First-principles data

Q: What does TASK give for V_O + N near the interface of a-HfO2 on a-In2O3 (2.4 Å into the a-In2O3 from interface 1) (remark: one site in one model; the glass itself may hold the carrier; includes a wider rearrangement of the stack; the same calculation in HSE06 missed its lab check)?
A: The ε(+5/+4) − E_VBM, a-In2O3 is 1.08 eV.